alpha-quartz O2Si, vacancy on the O sublattice, charge +1, spin 1/2, about C1 symmetry, nucleus: O with 2 Si at 1.61 Å, 3.58 Å from the atom with the most spin by HSE06 (remark: this charge is never the stable one) => oxygen-17 hyperfine interaction tensor eigenvalue closest to zero -2.56 MHz, ¹⁷O A-tensor eigenvalue of intermediate magnitude -2.60 MHz, principal component of A(¹⁷O) with the largest absolute value -4.60 MHz, core-polarisation term of the isotropic ¹⁷O HFCC 0.32 MHz